Simulation summary

## amorphous mixed oxide of indium, gallium and zinc in the atomic proportions 4:1:1, Zn atom (bonded to 4 O; 3.16 Å from the defect) at interstitial H (charge -1; as a hydroxyl; nearest metals In at 2.6 Å, In at 2.7 Å, In at 2.8 Å, Zn at 3.2 Å and In at 3.2 Å)
DFT (r2SCAN) results
remark: such values missed their lab check; a learned potential made the glass; it may ionize in a larger cell; metals trap two of the electrons, and in HSE06 such forms are almost never as stable as charge +1
C_Q(⁶⁷Zn): 16.6 MHz
quadrupolar asymmetry: 0.68

## CHOH adsorbed on Rh(211) precovered with 1.7 (Cp) per nm², 1.78 nm² cell
r2SCAN+rVV10//rev-vdW-DF2 results
remark: the same calculation in rev-vdW-DF2 missed its lab check on clean surfaces; the search may have missed a lower arrangement of the layer; the slab's lower magnetic state isn't used
energy of formation from CH4(g), H2O(g) and H2(g): 0.75 eV

## rutile titania, Mo replacing Ti, charge +1, spin 1/2, about Cs symmetry, nucleus: O with 2 Ti at 1.95 to 2.01 Å and 1 Mo at 1.98 Å, 1.98 Å from the atom with the most spin, mean of 2 alike
r2SCAN on HSE06 geometries results
remark: its structure isn't quite that of the measured centre; in a test radical the isotropic part was over 25% off the all-electron value
a_iso(¹⁷O): -1.86 MHz
¹⁷O anisotropic HFCC A_aniso (A∥ = A_iso + 2A_aniso): -6.11 MHz

## wurtzite GaN (P63mc), Os on Ga's site, in its lowest form at each charge
hybrid DFT (HSE06) results
remark: not checked against measurements
relaxation volume in charge state 0: 3.8 Å^3
formation energy sensitivity to equibiaxial tensile strain in the (001) plane for the defect with charge 0, ∂E_form/∂ε: -124 meV/%
lowest slope of formation energy vs. tensile strain among defect orientations, uniaxial stress along [100], charge 0: -61 meV/%
highest slope of formation energy vs. tensile strain among defect orientations, uniaxial stress along [100], charge 0: -5 meV/%